{"formula": "hydroxylated rutile SnO2(110) with terminal OH at 4.7 nm⁻² and bridging OH at 4.7 nm⁻²", "case": "reaction OH* + EtOH → OEt* + H2O (surface group's replacement), 1.29 nm² surface cell", "xc": "r²SCAN+rVV10", "remark": "sensitive to the slab's thickness", "product-state bond length of the newly formed Sn–O bond [Å]": 2.01, "product-state bond length of the newly formed H–O bond [Å]": 1.00}